Computed values

With r2SCAN+rVV10, we obtain for the reaction Si-CH3 + CH3OH → Si-OCH3 + CH4 of one molecule with one Si-CH3 bond in porous OSG (SiCOH) with CH3/Si = 2/3 (Si₂₇C₁₈O₄₅H₅₄ cell) (pristine host without the molecule, one typical scissile bond (1.83 Å), target Si bearing 3 O and 1 C, leaving-group C attached to 3 H and 1 Si at 110°, 110° and 112° to the scissile bond) (remark: the glass is a bond-switching model) an attacked-Si Bader charge of 3.16 e and a net atomic charge of the leaving C from Bader analysis of -0.74 e.